First-principles data

tetragonal Ag2CuFeO8P2 in No. 81 by LDA+U => magnetization M 0.36 μ_B/atom